Calculated properties

OH adsorbed on amorphous HfO2 with 6.7 OH per nm², non-dissociative adsorption, θ = 0.84 nm⁻²; r²SCAN+rVV10 (remark: not checked against measurements; one small patch, and a learned potential made the glass); E_ads (negative for stable adsorption): -1.65 eV
HfZrO4 (Pc), vacancy of Zr, polar orthorhombic phase, Hf and Zr in alternate (001) planes, charge -3, spin 1/2, about C1 symmetry, nucleus: Hf with 7 O at 2.01 to 2.28 Å, 2.12 Å from the atom with the most spin; r²SCAN on HSE06 geometries (remark: this charge is never the stable one); integrated spin magnetization in the atom's Voronoi volume: -0.010 electrons
a-SiO2 with an OH site density of 4.1 sites/nm², reaction [C4H10O3P]* + Mo(cht)(CO)3 → [C4H10O3P]Mo(cht)(CO)2* + CO (Mo(cht)(CO)3 = tricarbonyl(cycloheptatriene)molybdenum) at a full inhibitor layer of butylphosphonic acid (bound by BuPO3H2 + OH* → PC4H10O3* + H2O; 3.4 per nm²), less one molecule per cell,, 1.45 nm² surface unit cell; optB88-vdW//r²SCAN+rVV10 (remark: not checked against measurements; one patch of a glass that a learned potential made; the separated products may be too high; the slab has a lower form); ΔEr for non-interacting reactants going to non-interacting products: 0.19 eV
the reaction Ta(NH2)I4* + H* → Ta(NH2)I3* + HI* on N-terminated ε-TaN(10-11); rev-vdW-DF2 (remark: this method missed its lab check; close to its periodic image, so may depend on the cell's size; the barrier may be far too high, as the path may not begin at the reactant's lowest pose; no saddle, and the path may rise further); energy of the highest point on the proposed path relative to the reactants adsorbed separately: 3.32 eV
alpha-alumina, complex formed by a vacancy on the aluminum sublattice and a chlorine dopant on an oxygen site, charge -1, spin 1/2, about C1 symmetry, nucleus: Al with 6 O at 1.85 to 1.97 Å, 3.01 Å from the atom with the most spin; DD-PBE0 on HSE06 geometries (remark: the isotropic part lacks core polarization); isotropic hyperfine parameter a for ²⁷Al: -2.31 MHz; axial part b of the aluminum-27 hyperfine interaction (A∥ = A_iso + 2b): 0.70 MHz
the gas-phase ion-pair formation e⁻ + CH2(SiMe3)2 → (CH3)2SiCH2Si(CH3)3⁺ (rearranged) + CH3⁻ + e⁻, parent molecule: bis(trimethylsilyl)methane; PBE0-D3(BJ)//ωB97X-D3(BJ) (remark: not checked against measurements); 0 K thermochemical threshold energy: 9.49 eV
C impurity at an interstitial site in the Σ75 asymmetric GB of fcc Rh, θ = 52.2°, (3 -4 0)/(2 -11 10), site ranked 73 of 141 by stability with a machine-learned interatomic potential (1 = most stable), 0.92 solute atoms/nm²; r2SCAN; closest C-Rh approach: 1.99 Å; Bader charge of the C solute: -0.59 e; carbon solute atomic volume from Voronoi tessellation: 8.3 Å3
tetragonal (P42/nmc) ZrO2 with Zn on 3.12% of the cation sites and W on 3.12% of the cation sites, stress-free, one quasi-random Zr30ZnWO64 cell; HSE06 (remark: not checked against measurements; the tetragonal cell is distorted, and is tetragonal only on average); theoretical Eg (counting any defect levels): 4.71 eV
Si27C18O45H54 model of porous organosilicate glass (SiCOH) with two methyls for every three silicon atoms, one Xe atom, single-cell bottleneck, center-to-nearest-atom distance 2.54 Å in the pristine glass, closest approach 2.84 Å between Xe and H, evaluated at the transition state; r²SCAN+rVV10 (remark: the glass is a bond-switching model); net atomic charge on Xe (Bader): 0.03 e; max. atomic displ. (host atoms): 0.80 Å; strain energy of the glass network: 0.14 eV
zircon (ZrSiO4), vacancy on the silicon sublattice, ground-state configuration in each charge state; r2SCAN (remark: a doubtful state; not checked against measurements); defect relaxation volume in charge state -1 at EF = E_VBM: 3.9 Å3; charge-state -1 relaxation volume, Fermi level pinned to the conduction band edge: -0.5 Å3
zincblende gallium arsenide (F-43m), nitrogen dopant on an arsenic site, uncharged defects, concentration 1×10^20 cm^-3; HSE06 (partly with r²SCAN force constants) + T-matrix and Boltzmann transport (remark: the same calculation in r2SCAN missed its lab check); kL (T = 200 K): 49.9 W/m-K; kL (T = 400 K): 25.8 W/m-K; kL (T = 600 K): 17.3 W/m-K
adsorbate-free Y2O3(111) (bixbyite), reaction Y* + 3 HCOOH(g) → Y vacancy holding 3 H + Y(HCOO)3(g) at a top Y atom (originally bonded to 5 O), surface unit cell of 1.94 nm²; RPBE//r²SCAN+rVV10 (remark: r2SCAN+rVV10 missed its lab check on which materials etch); overall reaction energy, normalised to the number of atoms removed: -0.99 eV